r2SCANh run on Cs₂RbBr₃F₆ (space group C2/m, No. 12) finished: energy of mixing from RbBrF2 and CsBrF2 in the R-3m structure = 0.302 meV/atom